HfTaMoNb2C5 (Imm2) by PET-MAD-S 1.6 (machine-learned potential) => formation energy -0.6 eV per atom
Cd2Hg3SeTe4 (Imm2, orthorhombic) by PBE+D3(BJ) (remark: doubtful: it includes the strain energy of another functional's geometry) => formation energy -0.2 eV per atom